| crystal | symmetry | case | method | remark | result |
|---|---|---|---|---|---|
| AgFeF4 | Cmcm | Sn_Fe defect, 1/6 substitution | PBEsol | not the ground state | theoretical maximum bandgap in the neighbourhood of the Fermi energy 0.287 eV; theoretical ε(lowest unoccupied) − ε(highest occupied) 0.000 eV |
| antiperovskite Ca3SnO | - | Cl_O defect, 1/7 substitution | SevenNet-l3i5 (machine-learned potential) | - | substitution energy E_sub 3.1 eV |
| NbAu2 | P6/mmm | Si substituting for Au, 1 in 18 | PBEsol | - | density of states N(E) averaged over approximately E_F ± 0.4 eV 0.556 states/eV per atom |
| Fe2CoNi3 | P-3m1 | - | HSEsol | - | theoretical band gap 0.0 eV |
| Ba2CaNbO6(0 1 0) surface | C2/m | 11.9 Å thin film | LDA | doubtful | E_vac − E_F 5.4 eV |
| Cs2LiFeCl6(1 1 0) surface | Fm-3m | 14.1 Å thin film | r2SCAN+rVV10 | not the ground state; doubtful: it includes the strain energy of another functional's geometry | E_surf 0.3 J m⁻² |
| LaY2Ni4Zn2(0 1 0) surface | C2/m | 6.2 Å thin film | HSE06 | doubtful: it includes the strain energy of another functional's geometry | E_surf 1.3 J m⁻² |
| Cr3Al | Pm-3n | Pb_Al defect, 1/8 substitution | LDA | - | density of states N(E) averaged over approximately E_F ± 0.4 eV 0.714 states/eV per atom |
| Ca3Cu4Si2 | C2/m | - | AM05 | - | theoretical band gap 0.0 eV |
| La6PtSe5 | C2/m | neutral Se vacancy (site 3 of 3), 36-atom cell | GAM | - | density of states N(E) averaged over approximately E_F ± 0.4 eV 1.313 states/eV per atom |
| TaNb14Rh | P4/mmm | V_Nb[0] defect (site 4 of 5), 32-atom simulation cell, with respect to the elemental phases | MACE-MPA-0 (machine-learned potential) | - | defect formation enthalpy ΔH_f 2.5 eV |
| MgCN2 (magnesium cyanamide) | R-3m | Pd_Mg defect, 1/16 substitution | RS-DDH | - | theoretical ε(lowest unoccupied) − ε(highest occupied) 3.583 eV; M_tot per cell 2 μB; highest spin moment of any atom 1.291 μB |
| Zr2In | P6_3/mmc | - | HSE06 | - | density of states N(E) averaged over approximately E_F ± 0.4 eV 0.800 states/eV per atom |
| CsCdN3O6 | R3 | S_N defect, doped with 8.33% sulfur | PBEsol | doubtful | theoretical maximum bandgap in the neighbourhood of the Fermi energy 1.020 eV |
| Cd6S2Se3Te | P3m1 | - | r2SCAN | - | theoretical maximum bandgap in the neighbourhood of the Fermi energy 0.297 eV; theoretical ε(lowest unoccupied) − ε(highest occupied) 0.297 eV |
| Cs3KCl4 | Cmmm | - | DSH | - | theoretical maximum bandgap in the neighbourhood of the Fermi energy 8.548 eV; theoretical ε(lowest unoccupied) − ε(highest occupied) 8.548 eV |
| Pt5Ni4 | C2/m | - | HSE06 | - | density of states N(E) averaged over approximately E_F ± 0.2 eV 0.365 states/eV per atom; spin polarisation near the Fermi level -38.38 %; highest spin moment of any atom 1.345 μB |
| Mg3IrAu2 | P4/mmm | - | r2SCAN+SOC | doubtful: it includes the strain energy of another functional's geometry | enthalpy of formation -0.5 eV/atom |
| Y4BSe3 | Cmmm | - | PET-OMat-S (machine-learned potential) | - | shear modulus (VRH average) 48.24 GPa; VRH-averaged elastic modulus E 118.8 GPa; Poisson's ratio (Hill) 0.231; longitudinal wave velocity of the polycrystalline aggregate 5.043 km/s; transverse wave speed c_T in a polycrystalline solid 2.983 km/s; elastic Debye temperature θ_D 345.4 K |
| RuCo6 | R-3m | - | r2SCAN | doubtful | shear modulus (VRH average) 108.8 GPa; VRH-averaged elastic modulus E 279.4 GPa; stiffness matrix element C11 400.9 GPa; stiffness matrix element C12 141.1 GPa; stiffness matrix element C13 107.3 GPa; stiffness matrix element C33 426.2 GPa |
| HfCo2Al5 | I4/mmm | - | r2SCAN | - | enthalpy of formation -0.5 eV/atom |
| Sr3Cu2In4(1 1 0) surface | C2/m | 17.2 Å thin film | AM05 | doubtful: the cells may differ in a second way, such as a distortion that only some of them made, so their differences needn't come from the stated change | density of states N(E) averaged over approximately E_F ± 0.2 eV 0.651 states/eV per atom |
| LaSn | Cmcm | (001) surface, 8.8 Å film | PBEsol | - | E_vac − E_F 3.1 eV |
| Sc2CF2 | - | V_Sc[0] defect in a sheet, 35-atom supercell | HSE06 | - | theoretical maximum bandgap in the neighbourhood of the Fermi energy 1.036 eV; theoretical ε(lowest unoccupied) − ε(highest occupied) 0.000 eV; highest spin moment of any atom 0.214 μB |
| Y2IrGa3 | P6_3/mmc | - | TASK | - | density of states N(E) averaged over approximately E_F ± 0.4 eV 0.312 states/eV per atom |
| NbSe2I2 | C2/m | sheet, 1 monolayer | HSE06+D3 | - | conduction band minimum below the vacuum level 3.8 eV |
| LaIrSbO6(11-20) surface | P312 | 7.9 Å thin film | PBEsol | - | total magnetic moment per atom 0.1 μ_B/atom |
| CaMg2Ti2O7 | Imm2 | V_Ti[0] defect, 24-atom simulation cell, with respect to the elemental phases | r2SCAN | - | defect formation enthalpy ΔH_f 15.2 eV |
| Rh2PtSn | P4/mmm | Rh_Sn[0] defect, 32-atom supercell | PBEsol | - | density of states N(E) averaged over approximately E_F ± 0.4 eV 0.952 states/eV per atom |
| Sr3IrN3(0001) surface | P6_3/m | 10.5 Å thin film | PBEsol | - | density of states N(E) averaged over approximately E_F ± 0.2 eV 0.820 states/eV per atom |
| CoCuAu2In2 | C2/m | - | r2SCAN | - | crystallographic density D_x 11.04 g/cc; average nearest-neighbor distance 2.585 Å; average distance from Cu to its 10 nearest neighbors 2.674 Å; average distance from Co to its 10 nearest neighbors 2.674 Å |
| Rb4SSe | P4/mmm | - | r2SCAN+D3(BJ) | - | enthalpy of formation -1.3 eV/atom |